Relaxed structures from a DFT study of As on Ga's site at the Ga core of the perfect 60° dislocation in GaP (F-43m)

They can include metastable forms and reference structures, such as a clean host or a free molecule. Learned potentials proposed many of the starting structures, and made any amorphous part.

The defect in the dipole's cell (AsGa287P288, charge +2), relaxed in r2SCAN:
576
Lattice="18.2202 -18.9769 -0.8794 21.7806 18.9769 0.4988 0 0 15.4207" pbc="T T T"
P 23.858 -0.418 -0.214
P 22.121 -3.565 0.004
Ga 17.618 -2.766 -0.014
Ga 24.334 -2.764 0.007
P 20.069 -6.72 0.144
Ga 22.285 -5.935 0.126
P 15.47 -3.604 0.067
P 19.864 -16.208 0.188
Ga 15.552 -15.394 0.238
Ga 22.156 -15.412 0.188
P 22.305 -13.04 0.216
Ga 24.578 -12.284 0.235
Ga 17.883 -12.238 0.242
P 17.912 -9.881 0.243
P 24.622 -9.885 0.213
Ga 20.129 -9.085 0.202
P 26.873 -6.66 0.191
Ga 15.639 -5.949 0.2
P 29.146 -3.321 0.176
P 15.663 -13.045 0.297
Ga 26.875 -9.09 0.254
Ga 29.125 -5.799 0.255
P 10.659 -0.658 0.264
Ga 13.536 -9.109 0.355
P 13.473 -6.785 0.359
Ga 11.184 -2.927 0.386
P 11.337 -9.883 0.479
Ga 31.558 -2.712 0.482
Ga 9.107 -6.129 0.586
P 38.897 -0.42 0.631
P 6.884 -6.783 0.691
P 9.094 -3.843 0.707
P 32.298 -0.306 0.711
Ga 34.647 0.467 0.674
Ga 4.982 -2.75 0.841
P 35.098 2.784 0.783
Ga 30.938 3.856 0.908
Ga 33.141 6.791 0.91
P 5.52 -0.433 1.034
Ga 7.871 0.296 1.044
Ga 1.186 0.425 1.007
P 30.913 6.134 1.024
P 8.493 2.628 1.107
P 28.762 3.118 1.134
Ga 28.667 9.885 1.119
Ga 10.913 3.312 1.231
P 10.882 5.769 1.212
Ga 26.489 6.816 1.191
P 13.132 9.077 1.232
P 26.462 9.135 1.212
P 24.335 5.953 1.305
Ga 13.126 6.649 1.282
P 19.872 9.082 1.328
Ga 15.385 9.868 1.301
Ga 22.087 9.887 1.304
P 22.144 12.248 1.333
P 15.448 12.268 1.306
Ga 17.721 13.029 1.35
Ga 24.361 13.067 1.294
P 15.623 2.727 1.41
Ga 17.834 3.545 1.438
Ga 24.455 3.608 1.361
P 17.693 5.916 1.358
Ga 19.907 6.715 1.354
P 17.915 15.403 1.409
P 24.532 15.421 1.373
Ga 20.208 16.213 1.418
P 13.863 -0.513 1.495
P 22.314 2.753 1.451
Ga 16.011 0.369 1.593
P 20.529 -0.422 1.68
P 27.193 -0.379 1.728
Ga 22.691 0.409 1.667
Ga 28.992 0.959 1.728
P 18.758 -3.573 1.935
Ga 20.942 -2.77 1.902
P 25.572 -3.515 1.983
Ga 14.347 -2.809 1.976
Ga 27.834 -2.714 2.049
Ga 18.811 -15.398 2.124
Ga 21.205 -12.243 2.144
P 21.247 -9.872 2.132
Ga 23.488 -9.093 2.131
P 16.745 -6.742 2.129
P 23.448 -6.708 2.07
Ga 18.936 -5.933 2.064
Ga 25.683 -5.909 2.096
P 16.559 -16.224 2.157
P 18.962 -13.036 2.163
Ga 14.607 -12.241 2.24
P 27.996 -9.926 2.2
Ga 16.813 -9.093 2.176
P 30.261 -6.632 2.214
P 14.612 -9.903 2.269
Ga 12.374 -6.026 2.303
Ga 32.548 -5.91 2.348
P 12.255 -3.709 2.291
Ga 10.232 -9.149 2.429
P 32.705 -3.507 2.398
P 10.203 -6.85 2.487
Ga 35.066 -2.762 2.462
Ga 5.843 -5.967 2.643
P 35.594 -0.422 2.585
Ga 37.896 0.413 2.572
As 31.344 0.736 2.603
P 5.929 -3.632 2.744
Ga 8.142 -2.972 2.674
Ga 34.17 3.639 2.737
P 31.904 2.982 2.842
P 34.164 5.963 2.823
P 2.208 -0.4 2.93
P 8.761 -0.707 2.996
Ga 4.505 0.411 2.96
P 5.017 2.748 2.994
Ga 7.371 3.47 3.029
P 7.468 5.868 3.049
Ga 29.8 6.853 2.971
P 29.777 9.152 3.027
Ga 27.617 3.8 3.11
P 27.604 6.097 3.111
Ga 9.753 6.615 3.12
Ga 12.006 9.903 3.141
P 12.174 2.608 3.196
P 14.304 5.884 3.232
Ga 23.222 6.743 3.238
P 16.517 9.081 3.238
P 23.183 9.094 3.225
Ga 25.375 9.915 3.157
P 25.412 12.253 3.206
Ga 12.62 0.238 3.313
P 25.565 2.805 3.298
Ga 14.408 3.492 3.299
P 21.036 5.925 3.287
Ga 16.539 6.695 3.273
Ga 18.756 9.867 3.257
P 18.822 12.239 3.274
Ga 21.064 13.042 3.271
P 21.259 15.405 3.336
Ga 23.51 16.239 3.316
P 19.001 2.75 3.389
Ga 21.182 3.565 3.365
P 17.194 -0.427 3.567
P 23.864 -0.415 3.628
Ga 19.364 0.396 3.567
Ga 25.988 0.492 3.611
Ga 17.617 -2.767 3.841
P 15.469 -3.606 3.922
P 22.121 -3.564 3.859
Ga 24.333 -2.762 3.869
P 19.864 -16.209 4.045
Ga 22.156 -15.412 4.045
P 20.069 -6.72 4
P 26.872 -6.661 4.049
Ga 22.285 -5.934 3.982
P 29.143 -3.323 4.045
Ga 15.542 -15.398 4.098
P 22.304 -13.04 4.072
Ga 24.578 -12.284 4.09
Ga 17.881 -12.24 4.096
P 17.91 -9.882 4.099
P 24.622 -9.885 4.069
Ga 20.128 -9.086 4.057
Ga 26.875 -9.09 4.109
Ga 15.637 -5.951 4.056
Ga 29.124 -5.8 4.116
P 10.66 -0.658 4.118
P 15.659 -13.047 4.156
Ga 13.531 -9.115 4.212
P 13.47 -6.79 4.213
Ga 11.184 -2.926 4.241
P 11.331 -9.896 4.332
Ga 31.557 -2.684 4.291
Ga 9.107 -6.129 4.442
P 6.884 -6.782 4.547
P 38.899 -0.421 4.493
P 32.221 -0.298 4.505
Ga 34.613 0.466 4.504
P 9.095 -3.843 4.562
Ga 4.981 -2.75 4.697
P 35.084 2.779 4.665
Ga 33.129 6.775 4.779
P 5.519 -0.433 4.89
Ga 7.87 0.296 4.899
Ga 1.186 0.425 4.866
Ga 30.875 3.811 4.865
P 30.904 6.101 4.86
P 8.493 2.627 4.962
P 28.739 2.984 4.97
Ga 28.667 9.886 4.978
Ga 10.914 3.312 5.086
P 10.882 5.769 5.067
Ga 13.126 6.649 5.138
Ga 26.487 6.822 5.061
P 13.132 9.078 5.089
P 26.46 9.139 5.072
Ga 24.451 3.606 5.227
P 17.693 5.916 5.214
P 24.334 5.953 5.162
Ga 19.907 6.715 5.211
P 19.872 9.081 5.185
Ga 15.385 9.87 5.158
Ga 22.087 9.887 5.161
P 22.144 12.248 5.19
P 15.447 12.271 5.162
Ga 17.721 13.03 5.204
Ga 24.361 13.066 5.151
P 24.531 15.421 5.23
P 13.863 -0.513 5.35
P 15.623 2.726 5.266
P 22.311 2.752 5.307
Ga 17.834 3.544 5.294
P 17.913 15.403 5.265
Ga 20.207 16.213 5.273
Ga 16.011 0.369 5.448
P 20.53 -0.422 5.532
Ga 22.694 0.407 5.518
P 27.149 -0.352 5.579
P 18.757 -3.572 5.79
P 25.567 -3.521 5.838
Ga 14.346 -2.81 5.831
Ga 20.942 -2.77 5.757
P 23.445 -6.711 5.925
Ga 18.937 -5.931 5.919
Ga 27.813 -2.674 5.909
Ga 29.03 0.87 5.87
P 16.55 -16.228 6.014
Ga 18.804 -15.4 5.979
P 18.958 -13.038 6.017
Ga 21.202 -12.245 5.999
P 21.245 -9.874 5.987
Ga 16.816 -9.088 6.031
Ga 23.485 -9.095 5.987
P 16.747 -6.738 5.984
Ga 25.679 -5.909 5.954
Ga 14.611 -12.228 6.099
P 14.618 -9.894 6.125
P 27.997 -9.923 6.055
P 30.262 -6.623 6.072
P 12.255 -3.711 6.146
Ga 12.373 -6.028 6.158
Ga 32.544 -5.878 6.194
P 32.692 -3.462 6.241
Ga 10.231 -9.155 6.284
P 10.203 -6.854 6.341
Ga 35.054 -2.753 6.312
P 35.548 -0.415 6.432
Ga 37.864 0.412 6.419
Ga 5.843 -5.967 6.499
Ga 8.142 -2.972 6.529
P 5.929 -3.632 6.599
Ga 31.324 0.726 6.552
Ga 34.119 3.664 6.614
P 31.917 2.972 6.723
P 34.183 5.982 6.684
P 2.206 -0.401 6.788
Ga 4.504 0.41 6.817
P 5.017 2.748 6.85
Ga 29.804 6.834 6.824
P 8.761 -0.707 6.851
Ga 7.371 3.471 6.884
Ga 27.638 3.763 6.932
P 7.469 5.869 6.904
P 29.778 9.139 6.876
P 27.61 6.07 6.959
Ga 9.753 6.618 6.975
Ga 12.007 9.911 6.998
Ga 25.374 9.917 7.016
P 12.174 2.609 7.051
P 14.304 5.884 7.088
P 21.036 5.924 7.143
Ga 16.539 6.696 7.129
Ga 23.223 6.743 7.095
P 16.517 9.083 7.094
P 23.183 9.095 7.081
Ga 18.756 9.869 7.112
P 18.82 12.242 7.131
P 25.411 12.254 7.063
Ga 21.063 13.042 7.127
Ga 12.62 0.238 7.168
P 19 2.75 7.245
P 25.566 2.801 7.155
Ga 14.409 3.492 7.154
Ga 21.182 3.564 7.222
P 21.256 15.406 7.192
Ga 23.508 16.238 7.172
P 17.195 -0.426 7.422
Ga 19.366 0.396 7.421
P 23.84 -0.42 7.49
Ga 25.96 0.479 7.458
P 22.117 -3.568 7.714
Ga 17.617 -2.766 7.696
Ga 24.327 -2.763 7.722
Ga 22.282 -5.937 7.837
P 15.469 -3.604 7.777
P 19.859 -16.209 7.899
Ga 22.152 -15.413 7.899
P 22.303 -13.04 7.926
Ga 24.577 -12.283 7.945
P 24.622 -9.884 7.924
Ga 20.126 -9.088 7.913
P 20.067 -6.722 7.855
P 26.876 -6.657 7.903
Ga 15.638 -5.949 7.911
P 29.156 -3.302 7.894
Ga 15.521 -15.407 7.954
P 15.658 -13.053 8.01
Ga 17.877 -12.243 7.953
P 17.91 -9.885 7.954
Ga 26.875 -9.085 7.965
Ga 29.124 -5.774 7.969
P 10.66 -0.659 7.973
Ga 13.531 -9.111 8.067
P 13.471 -6.787 8.069
Ga 11.184 -2.928 8.095
P 11.333 -9.89 8.189
Ga 31.595 -2.639 8.18
Ga 9.108 -6.131 8.295
P 38.878 -0.418 8.342
P 6.885 -6.788 8.399
P 9.095 -3.845 8.416
P 32.243 -0.316 8.402
Ga 34.558 0.437 8.38
P 35.073 2.763 8.512
Ga 4.981 -2.751 8.552
Ga 33.127 6.781 8.633
P 5.521 -0.433 8.745
Ga 1.173 0.425 8.717
Ga 30.905 3.822 8.682
P 30.902 6.112 8.728
Ga 7.872 0.296 8.754
P 8.494 2.628 8.817
P 28.755 2.996 8.823
Ga 28.669 9.879 8.828
Ga 10.914 3.313 8.941
P 10.883 5.771 8.922
Ga 26.496 6.808 8.907
P 13.132 9.082 8.944
P 26.463 9.129 8.923
P 24.337 5.952 9.017
Ga 13.126 6.652 8.993
P 19.872 9.083 9.04
Ga 15.382 9.883 9.009
Ga 22.087 9.888 9.016
P 22.143 12.248 9.045
P 15.441 12.287 9.011
Ga 24.36 13.067 9.007
P 15.624 2.727 9.121
Ga 24.454 3.606 9.077
P 17.693 5.918 9.07
Ga 19.908 6.715 9.066
Ga 17.716 13.039 9.058
P 17.904 15.411 9.118
P 24.53 15.421 9.085
Ga 20.197 16.216 9.127
P 13.864 -0.512 9.205
P 22.312 2.752 9.163
Ga 17.835 3.545 9.15
Ga 16.013 0.369 9.304
P 20.522 -0.423 9.39
P 27.157 -0.343 9.419
Ga 22.684 0.406 9.376
P 18.756 -3.572 9.645
Ga 20.94 -2.771 9.612
P 25.568 -3.518 9.69
Ga 14.347 -2.809 9.686
Ga 27.814 -2.665 9.747
Ga 29.06 0.867 9.689
Ga 18.8 -15.401 9.834
P 21.245 -9.874 9.842
Ga 23.486 -9.094 9.841
P 16.747 -6.738 9.839
P 23.446 -6.711 9.78
Ga 18.936 -5.931 9.774
Ga 25.68 -5.906 9.806
P 16.549 -16.229 9.867
P 18.959 -13.039 9.873
Ga 21.202 -12.245 9.854
P 27.997 -9.922 9.91
Ga 16.816 -9.088 9.886
P 30.262 -6.621 9.923
Ga 14.609 -12.229 9.95
P 14.619 -9.894 9.979
Ga 12.374 -6.026 10.013
P 12.256 -3.709 10.002
Ga 10.231 -9.151 10.138
Ga 32.546 -5.885 10.061
P 32.7 -3.489 10.113
P 10.204 -6.85 10.197
Ga 35.051 -2.751 10.175
P 35.559 -0.414 10.295
Ga 37.859 0.41 10.283
Ga 5.845 -5.971 10.352
Ga 8.143 -2.974 10.383
Ga 31.35 0.702 10.39
P 5.93 -3.635 10.453
Ga 34.115 3.657 10.455
P 34.184 5.979 10.535
P 2.201 -0.399 10.639
P 31.914 2.964 10.565
P 8.763 -0.709 10.706
Ga 4.501 0.411 10.669
P 5.016 2.748 10.703
Ga 7.37 3.471 10.739
Ga 29.805 6.845 10.677
P 29.777 9.148 10.736
Ga 27.643 3.764 10.764
P 7.468 5.869 10.759
P 27.614 6.071 10.816
Ga 9.753 6.619 10.83
P 12.174 2.609 10.906
P 14.304 5.886 10.942
Ga 23.226 6.742 10.948
P 16.514 9.09 10.946
P 23.185 9.094 10.936
Ga 12.005 9.914 10.851
Ga 25.377 9.913 10.867
P 25.413 12.251 10.916
Ga 12.62 0.239 11.023
P 25.571 2.805 11.008
Ga 14.409 3.493 11.009
P 21.038 5.925 10.998
Ga 16.538 6.701 10.982
Ga 18.754 9.872 10.966
P 18.817 12.245 10.984
Ga 21.061 13.045 10.981
P 21.252 15.408 11.045
Ga 23.505 16.24 11.026
P 19.002 2.751 11.102
Ga 21.185 3.565 11.076
P 17.194 -0.426 11.279
P 23.845 -0.418 11.343
Ga 19.365 0.396 11.28
Ga 25.966 0.481 11.29
P 15.47 -3.604 11.633
P 22.117 -3.567 11.569
Ga 17.618 -2.766 11.551
Ga 24.328 -2.762 11.571
P 20.067 -6.722 11.71
Ga 22.283 -5.936 11.691
P 29.156 -3.304 11.742
P 19.862 -16.209 11.752
Ga 15.524 -15.406 11.805
Ga 22.154 -15.412 11.753
P 22.304 -13.04 11.781
Ga 24.578 -12.283 11.8
Ga 17.879 -12.242 11.807
P 17.911 -9.884 11.808
P 24.623 -9.884 11.779
Ga 20.127 -9.087 11.767
Ga 26.876 -9.085 11.819
P 26.876 -6.657 11.756
Ga 15.638 -5.949 11.766
Ga 29.125 -5.776 11.82
P 10.66 -0.658 11.83
P 15.66 -13.051 11.863
Ga 13.533 -9.11 11.92
P 13.472 -6.786 11.924
P 11.334 -9.888 12.043
Ga 11.184 -2.926 11.951
Ga 31.592 -2.642 12.033
Ga 9.108 -6.129 12.151
P 38.888 -0.419 12.198
Ga 34.555 0.439 12.233
P 6.885 -6.785 12.257
P 9.095 -3.844 12.272
P 32.231 -0.313 12.289
Ga 4.982 -2.751 12.405
P 35.075 2.764 12.361
Ga 30.915 3.826 12.509
Ga 33.129 6.783 12.479
P 5.52 -0.433 12.598
Ga 7.872 0.295 12.608
Ga 1.178 0.425 12.574
P 30.904 6.114 12.58
P 8.493 2.628 12.672
P 28.764 2.999 12.667
Ga 28.669 9.883 12.686
Ga 10.914 3.313 12.796
P 10.883 5.77 12.777
Ga 13.126 6.651 12.847
Ga 26.495 6.813 12.755
P 13.132 9.081 12.797
P 26.464 9.133 12.779
Ga 24.46 3.606 12.928
P 17.693 5.918 12.922
P 24.339 5.953 12.873
Ga 19.907 6.716 12.919
P 19.871 9.083 12.893
Ga 15.383 9.878 12.869
Ga 22.087 9.888 12.869
P 22.143 12.249 12.898
P 15.444 12.279 12.874
Ga 17.717 13.036 12.916
Ga 24.361 13.066 12.859
P 24.531 15.421 12.937
P 15.623 2.727 12.976
P 22.318 2.753 13.021
Ga 17.834 3.546 13.003
P 17.907 15.408 12.976
Ga 20.201 16.215 12.984
P 13.863 -0.512 13.06
P 20.53 -0.421 13.248
Ga 16.011 0.369 13.159
Ga 22.694 0.408 13.23
P 27.158 -0.351 13.263
P 18.759 -3.571 13.501
P 25.567 -3.521 13.544
Ga 14.347 -2.809 13.541
Ga 20.943 -2.769 13.467
Ga 29.045 0.873 13.526
P 23.446 -6.711 13.635
Ga 18.938 -5.93 13.629
Ga 27.813 -2.673 13.589
P 16.556 -16.227 13.718
Ga 18.807 -15.399 13.687
P 18.96 -13.038 13.728
Ga 21.203 -12.244 13.709
P 21.246 -9.873 13.698
Ga 16.817 -9.087 13.74
Ga 23.486 -9.094 13.696
P 16.748 -6.737 13.694
Ga 25.68 -5.909 13.659
Ga 14.614 -12.226 13.801
P 14.62 -9.892 13.834
P 27.997 -9.923 13.764
P 30.263 -6.625 13.775
Ga 12.374 -6.026 13.868
Ga 32.546 -5.89 13.921
P 12.256 -3.709 13.857
Ga 10.233 -9.151 13.992
P 32.699 -3.479 13.973
Ga 35.06 -2.755 14.033
P 10.204 -6.85 14.053
P 35.567 -0.417 14.144
Ga 37.874 0.412 14.136
Ga 5.843 -5.967 14.207
Ga 8.142 -2.972 14.239
Ga 31.339 0.723 14.249
P 5.929 -3.632 14.309
Ga 34.128 3.666 14.296
P 31.922 2.974 14.407
P 34.186 5.985 14.386
P 2.208 -0.4 14.494
Ga 4.505 0.41 14.524
Ga 29.809 6.845 14.527
P 8.762 -0.707 14.562
P 5.017 2.748 14.558
Ga 7.371 3.471 14.594
Ga 27.641 3.777 14.589
P 7.469 5.869 14.614
P 29.779 9.147 14.593
P 27.614 6.08 14.67
Ga 9.753 6.617 14.685
Ga 12.007 9.909 14.706
Ga 25.375 9.916 14.721
P 12.174 2.609 14.762
P 14.304 5.884 14.797
Ga 16.539 6.696 14.838
Ga 23.223 6.744 14.801
P 16.517 9.081 14.802
P 23.183 9.095 14.79
Ga 18.756 9.868 14.822
P 18.821 12.241 14.839
P 25.412 12.253 14.771
Ga 21.063 13.043 14.836
Ga 12.619 0.238 14.878
P 25.582 2.803 14.867
Ga 14.408 3.492 14.864
Ga 21.182 3.565 14.93
P 21.036 5.925 14.852
P 21.257 15.406 14.9
Ga 23.509 16.239 14.881
P 19.001 2.751 14.955
P 17.194 -0.426 15.134
Ga 19.365 0.397 15.134
Ga 25.978 0.481 15.137
